PbMgSe2 (R-3m) was studied in DFT-PBEsol, where its shear modulus (VRH average) equals 30.69 GPa, its Hill-averaged Young's modulus equals 78.50 GPa, its elastic stiffness coefficient c11 equals 93.65 GPa, its elastic stiffness coefficient c12 equals 36.65 GPa and its elastic stiffness coefficient c13 equals 44.00 GPa.

L12 LuAl3 was studied in SevenNet-0 (machine-learned potential), where its V/N equals 18.6 Å3/atom.